| compound | system | theory | remark | distance to the nearest surface Si atom [Å] | total Bader charge of the cluster [e] | cluster/support interaction energy with the isolated cluster kept at its adsorbed geometry (positive for attraction) [eV] |
|---|---|---|---|---|---|---|
| Ni_6/CH3–Si(111) (one CH3 on each top-layer Si atom) | lowest-energy structure lying parallel to the surface | r2SCAN+rVV10 | may include a change of the surface itself; an atom lies within the surface; the lowest form lies wholly beneath the top layer; the flat form isn't level | 2.20 | -2.17 | 19.05 |